First-principles data

PBEsol run on W (Im-3m), solute Ag on the (110) surface, unreconstructed, with the step along [1-11], on the vicinal (5 4 -1) surface with terraces 11.6 Å wide, one Ag per 8.2 Å of step, with Ag in place of a top-layer W atom in the terrace's middle finished: vertical distance above the unrelaxed terrace plane = 0.29 Å, shortest silver-tungsten distance = 2.81 Å
r2SCAN run on near-interface Si vacancy in SiO2/Si0.5Ge0.5(001) with the Si0.5Ge0.5 strained to match Si, 4.9 Å into the Si0.5Ge0.5 from interface 1, at a site bonded to 2 Ge + 2 Si (remark: one site in one model; one charge is only metastable; a nearby site is lower; a lower state of another sort isn't counted; a broken-symmetry spin state; the same calculation in HSE06 missed its lab check) finished: Fermi level position above the Si0.5Ge0.5 VBM where the stable charge state changes between +1 and 0 = -0.48 eV, Fermi level position above the Si0.5Ge0.5 VBM where the stable charge state changes between 0 and -1 = -0.07 eV
DD-r2SCAN run on hexagonal La2O3 (P-3m1), Cr on La's site, net spin 5 μB at charge -2 and 4 μB at charge -3 (remark: one charge is never the lowest (negative U); the spin is unsure; it has rearranged away from the named sites; such values missed their lab check) finished: E_opt (vertical), electron photoionization to the conduction band from charge -3 = 1.67 eV
PBEsol run on hydroxylated α-Al2O3(0001), with 15.3 bridging OH per nm², band of the antisymmetric Ru-C stretch of CH bonded to two C and Ru (2 modes per cell) at the reacting site after the step O-H* + RuCp2 → O-Ru(C5H5)* + CpH, 1.4 nm² cell (remark: not checked against measurements; the product may have lower forms; less sure, as it couples to atoms that were held) finished: IR intensity per cell with the field normal to the surface = 1.0 km/mol